First-principles data

## 6H-SiC in P63mc, N substituting for C (site 2 of 3), 16.7% N
GGA-PBE results
calculated maximum bandgap in the neighbourhood of the Fermi energy: 0.988 eV
calculated gap between the highest occupied and lowest unoccupied levels: 0.000 eV
experiment: undoped SiC (6H, P63mc): band gap = 3.02 eV (indirect)